Computed values

| Formula | Space group | System | Theory | Result |
|---|---|---|---|---|
| RbPO2F2 | Pnma, no. 62 | - | r2SCAN | vibrational free energy (50 K) 71 meV/atom; vibrational free energy (100 K) 66 meV/atom; vibrational free energy (200 K) 47 meV/atom; vibrational free energy (298 K) 21 meV/atom; vibrational free energy (600 K) -95 meV/atom; vibrational free energy (1000 K) -301 meV/atom |
| MnAlF5 | C2/c, no. 15 | T = 300 K | r2SCAN+U | median speed (heat carriers along the worst direction) 2.0 km/s; median lifetime (heat carriers along the worst direction) 0.82 ps |